Formula; Space group; Theory; ω_max(Γ) in HSE06 without LO-TO splitting [cm-1]; HSE06 I_IR of the most intense line [km/mol per formula unit]; Volume-normalised total infrared band strength at the HSE06 level [km/mol per Å³]; Fraction of the total IR intensity in the strongest line (HSE06) [%]; Wavenumber of the most intense infrared band calculated with HSE06 [cm-1]
rhombohedral BaCeO3; R-3c, no. 167; HSE06; 708; 1600; 73.60; 26; 375
AgCoPtO4; Imma; HSE06; 684; 1156; 43.71; 33; 551